Computed values

## V3Cr5Ag2 [P4/mmm]
r2SCAN meta-GGA results
net moment: 0.3 μB/atom

## monoclinic Zn₂Nb₂Se₅ [C2/m, #12]
r2SCAN+rVV10 results
volume: 21 Å³/atom

## triclinic SO [P1̄, #2]
r2SCAN+rVV10 results
calculated band gap: 1.8 eV

## trigonal Bi₂O₃ [P3₁, #144], nonmagnetic calculation
r2SCAN meta-GGA results
calculated band gap: 2.3 eV
measured: Bi2O3 (P21/c): band gap = 2.9 eV

## cubic Zr₄W₃Re₉ [Pm3̄m, #221]
r2SCAN meta-GGA results
net moment: 0.0 μB/atom

## monoclinic Li₂AgSiO₄ [Pc, #7]
r2SCAN meta-GGA results
energy of formation: -2.0 eV/atom

## HfGe3 [Cmcm]
r2SCAN meta-GGA results
volume: 19 Å³/atom

## orthorhombic VFe₂B₄ [Immm, #71]
r2SCAN meta-GGA results
volume: 8 Å³/atom

## orthorhombic SrCo₂GeO₆ [Pnma, #62]
r2SCAN+U results
net moment: 0.0 μB/atom

## hexagonal RbNbO₃ [P6₃mc, #186]
r2SCAN meta-GGA results
energy of formation: -2.6 eV/atom

## hexagonal MoMnRh₆ [P6̄m2, #187], u: 5.0, j: 0.64, double counting: fixed, bands: r2scan, kelvin: 600
r2SCAN+DMFT at 600 K with U = 5 eV, J = 0.64 eV and a fixed double counting results
magnetic ions' share of the states at the poorer edge of the gap by DMFT, taken as 0 if there is no gap or a wide band sets it: 0.00 %

## monoclinic Mg₃GaN₃(001) surface [P2/m, #10]
r2SCAN meta-GGA results
ionization energy: 4.1 eV

## hexagonal La₂RhSe [P6₃/mmc, #194]
r2SCAN meta-GGA results
remark: the magnetic order is undecided
net moment: 0.1 μB/atom

## CrGeI4 [P2/m]
r2SCAN with spin-orbit coupling in second variation results
remark: hardly tested for such a crystal
orbital moment of the most magnetic atom in r2SCAN: 0.021 μB

## trigonal NiAlSb [P3̄m1, #164]
r2SCAN+rVV10 results
density: 6.31 g/cm³
energy above competing phases: 31 meV/atom
cohesive energy: 4.23 eV/atom
states at Fermi level: 0.36 per eV per atom

## rhombohedral CrMoF₆(112̄0) surface [R3̄, #148]
r2SCAN+U results
surface energy: 1.2 J/m2

## Cd2Sc2O5 [C2/m]
r2SCAN meta-GGA results
density: 5.59 g/cm³
energy above competing phases: 36 meV/atom
cohesive energy: 5.38 eV/atom

## orthorhombic MgPdBi₂ [Amm2, #38]
r2SCAN+rVV10 results
net moment: 0.0 μB/atom

## orthorhombic V₃(PO₄)₂ [Cmce, #64]
r2SCAN+U results
calculated least direct gap: 3.03 eV

## monoclinic Ga₂ZrO₃ [P2₁/c, #14]
r2SCAN meta-GGA results
volume: 15 Å³/atom

## orthorhombic Ti₅Co₂NiC₅ [Pmma, #51]
GGA-PBEsol results
density: 5.95 g/cm³
energy above competing phases: 72 meV/atom
states at Fermi level: 0.55 per eV per atom

## hexagonal Ti₃Mn₅Al [P6₃/mcm, #193]
GGA-PBEsol results
net moment: 0.0 μB/atom

## orthorhombic Ti₃CoC₄ [Cmmm, #65]
r2SCAN meta-GGA results
energy of formation: -0.5 eV/atom

## tetragonal ZrCo₃Rh₄ [P4/mmm, #123], double counting: fixed, bands: r2scan, kelvin: 600
r2SCAN+DMFT at 600 K with a fixed double counting, paramagnetic results
paramagnet's gap by DMFT: 0.0 eV
paramagnet's largest lasting local moment along one axis by DMFT: 1.27 μB
largest instantaneous local moment along one axis by DMFT: 1.80 μB

## Zr3V5Bi [Ama2]
r2SCAN meta-GGA results
calculated band gap: 0.0 eV

## CuMgO2 [I41/amd]
r2SCAN+U results
density: 5.15 g/cm³

## triclinic LuSc₃O₆ [P1, #1]
r2SCAN meta-GGA results
density: 5.44 g/cm³
energy above competing phases: 10 meV/atom
cohesive energy: 7.19 eV/atom

## monoclinic Al₂Si [P2₁/m, #11]
r2SCAN meta-GGA results
volume: 18 Å³/atom

## orthorhombic Y₂IrO₅ [P2₁2₁2₁, #19]
r2SCAN meta-GGA results
net moment: 0.1 μB/atom

## AlMo3O6 [R-3]
r2SCAN meta-GGA results
remark: the magnetic order is undecided
net moment: 0.0 μB/atom

## monoclinic ZrMo₂O₈ [C2/m, #12]
HSE06 hybrid DFT results
calculated band gap: 4.3 eV

## Sc2AlN3 [Pnma]
r2SCAN meta-GGA results
energy of formation: -1.6 eV/atom